r2SCAN on r2SCAN+rVV10 geometries predicts that an O atom (in C12H21O5Ti; bonded to O and C; one of 2 alike) of the adsorbed product of the step O-Ti(C5Me5)(OMe)2* + O3 → O-Ti(OMe)2(C5Me5O3)* (earlier: Ti(C5Me5)(OMe)3 binds at O-H and loses OMe as MeOH) on α-cristobalite SiO$_{2}$(101) with 4.9 Q³ silanols/nm² (0.61 nm⁻² coverage) (remark: the product may have lower forms) has a ground-state partial charge on O from Bader analysis of -0.52 e and an initial-state ΔBE(O 1s) range across like atoms (max − min) of 0.16 eV.